{"compound": "MgIrF6", "space_group": "P312, trigonal", "method": "r2SCAN", "heat of formation [eV per atom]": -2.47}
{"compound": "NiV2Se4", "space_group": "P-3m1, trigonal", "method": "r2SCAN+rVV10", "heat of formation [eV per atom]": -0.76}
{"compound": "Sc6PTe3S2", "space_group": "C2/m, monoclinic", "method": "r2SCAN", "heat of formation [eV per atom]": -1.67}
{"compound": "SrAlSi2", "space_group": "Pnma", "method": "r2SCAN", "heat of formation [eV per atom]": -0.29}